Calculated properties

At the WC level, a (010) film of ZrSi (about 8 Å thick, with aluminum in place of the outermost silicon) shows a density of states within about 0.2 eV of the Fermi level of 0.839 states/eV per atom. At the PET-OMAD-S (machine-learned potential) level, a (010) slab of GeZrO4 [Cmmm] (slab thickness = 13.4 Å) shows a surface energy of 1.09 J/m². According to WC, ZnMgSSe [P3m1] has a theoretical band gap of 1.76 eV. At the DFT-PBEsol level, Se-site As (next to 3 Mo) in MoTaSe4 [P-6m2] (substituted fraction x = 1/16) (remark: doubtful) shows a density of states within about 0.4 eV of the Fermi level of 0.491 states/eV per atom.